First-principles data

Cr2F3Cl3 (R3), atomically thin sheet, 1 ML | rev-vdW-DF2 | average nearest-neighbor distance: 2.102 Å | distance between the outermost atomic planes: 2.359 Å | lattice constant a: 5.603 Å